Calculated properties

orthorhombic ZnLi2N2H2 (Pbcn) was studied in r2SCAN, where its average Bader volume of Li equals 3.0 Å^3, its average Bader volume of Zn equals 12.1 Å^3, its average Bader volume of N equals 16.7 Å^3 and its average Bader volume of H equals 3.9 Å^3.
tetragonal SnPd3Ba2Sb4 (P-4m2) was studied in r²SCAN+rVV10, where its average Bader volume of Ba equals 26.6 Å^3, its average Bader volume of Pd equals 22.8 Å^3, its average Bader volume of Sn equals 25.4 Å^3 and its average Bader volume of Sb equals 27.6 Å^3.
Within r²SCAN+rVV10, tetragonal Cu5SeS2 (I4/mmm) is found to have an average Bader volume of Cu of 12.0 Å^3, an average Bader volume of Se of 19.1 Å^3 and an average Bader volume of S of 22.4 Å^3.
CaPd4In (F-43m) was studied in r2SCAN, where its average Bader volume of Ca equals 12.8 Å^3, its average Bader volume of Pd equals 18.7 Å^3 and its average Bader volume of In equals 20.5 Å^3.
Within r2SCAN, tetragonal CuPt2Fe (I4/mmm) is found to have an average Bader volume of Fe of 9.6 Å^3, an average Bader volume of Pt of 17.4 Å^3 and an average Bader volume of Cu of 10.3 Å^3.
monoclinic Mg7La4Si6 (C2/m) was studied in r2SCAN, where its average Bader volume of La equals 24.5 Å^3, its average Bader volume of Mg equals 7.4 Å^3 and its average Bader volume of Si equals 41.3 Å^3.
Within r2SCAN, hexagonal Cd3Rh2Mg3 (P-62m) is found to have an average Bader volume of Mg of 6.0 Å^3, an average Bader volume of Rh of 27.6 Å^3 and an average Bader volume of Cd of 24.0 Å^3.
Within r²SCAN+rVV10, C20H15N3O (P-1) is found to have an average Bader volume of C of 10.7 Å^3, an average Bader volume of H of 6.2 Å^3, an average Bader volume of O of 17.6 Å^3 and an average Bader volume of N of 12.6 Å^3.
monoclinic TlNa2K3Cl6 (C2/m) was studied in r²SCAN+rVV10, where its average Bader volume of K equals 20.9 Å^3, its average Bader volume of Na equals 9.9 Å^3, its average Bader volume of Tl equals 30.6 Å^3 and its average Bader volume of Cl equals 36.7 Å^3.
orthorhombic V2Ba2TeO10 (Pbca) was studied in r2SCAN, where its average Bader volume of Ba equals 24.2 Å^3, its average Bader volume of V equals 6.5 Å^3, its average Bader volume of Te equals 8.5 Å^3 and its average Bader volume of O equals 14.1 Å^3.
monoclinic Ni2Ca3As4 (C2/m) was studied in r2SCAN, where its average Bader volume of Ca equals 13.8 Å^3, its average Bader volume of Ni equals 17.8 Å^3 and its average Bader volume of As equals 26.2 Å^3.
Within r2SCAN, tetragonal Sn3InAu4Sr2 (P-4m2) is found to have an average Bader volume of Sr of 20.4 Å^3, an average Bader volume of Au of 28.4 Å^3, an average Bader volume of In of 22.7 Å^3 and an average Bader volume of Sn of 24.3 Å^3.